DFT results

r²SCAN run on In3GaAsP3 (Pm) finished: atomic volume = 24.9 Å³ per atom